* MoSeTe (P6̄m2): rev-vdW-DF2 bulk modulus 45 GPa
* CoNiSnSi (P4mm): LAK (remark: doubtful) density of states within about 0.2 eV of the Fermi energy 0.505 states/eV per atom
* TaNb2N3 (C2/m), at 5 GPa: GGA-PBEsol volume 10 A^3/atom
* Zn₄OsN₄ (P4̄3m): GGA-PBE (remark: doubtful: it includes the strain energy of another functional's geometry) ΔHf 0.5 eV atom⁻¹